First-principles data

We ran HSE06//r2SCAN+rVV10 on GaN(10-10) with 1.0 × 10¹⁴ OH cm⁻² replaced by Cl, starting from one OH per top Ga and one H per top N (lateral cell area of 0.99 nm²) and found that its ΔE_vac vs. the unmodified surface (referenced to the potential deep in the slab) is 0.26 eV.